First-principles data

gaseous Zn(OH)(hfac), name: (hexafluoroacetylacetonato)(hydroxo)zinc by ωB97M-V without VV10//ωB97X-D3(BJ) (remark: not checked against measurements) → mean static electronic polarizability 14.9 Å³
gaseous Si(CH2Ph)Cl3, name: (benzyl)trichlorosilane by ωB97M-V without VV10//ωB97X-D3(BJ) (remark: not checked against measurements) → mean static electronic polarizability 21.5 Å³
gaseous GaCl2Br, name: bromodichlorogallium by ωB97M-V without VV10//ωB97X-D3(BJ) (remark: not checked against measurements) → mean static electronic polarizability 11.4 Å³
gaseous NbF4(NCO), name: tetrafluoro(isocyanato)niobium by ωB97M-V without VV10//ωB97X-D3(BJ) (remark: not checked against measurements) → mean static electronic polarizability 9.73 Å³
gaseous IrF3Cl, name: chlorotrifluoroiridium by ωB97M-V without VV10//ωB97X-D3(BJ) (remark: not checked against measurements) → mean static electronic polarizability 8.68 Å³
gaseous Ni(EtCp)2, name: bis(ethylcyclopentadienyl)nickel by ωB97M-V without VV10//ωB97X-D3(BJ) (remark: not checked against measurements) → mean static electronic polarizability 26.2 Å³
gaseous GaH(AsH3), name: (arsine)hydridogallium by ωB97M-V without VV10//ωB97X-D3(BJ) (remark: not checked against measurements) → mean static electronic polarizability 11.9 Å³
gaseous Se(SiMe3), name: (trimethylsilyl)selenium by ωB97M-V without VV10//ωB97X-D3(BJ) (remark: not checked against measurements) → mean static electronic polarizability 13.9 Å³